Simulation summary

We ran ωB97M-V/SMD//B3LYP-D4 with no outer waters on aqueous [Fe(C2H3N)(H2O)5]³⁺ (octahedral, sextet, ligand bound by 1 N; ligand, in any protonation state: acetonitrile) and found that its Wiberg bond order of the Fe–N bond to the ligand is 0.27, its minimum iron–water Wiberg bond index is 0.26 and its largest Wiberg index between iron and any aqua ligand is 0.27.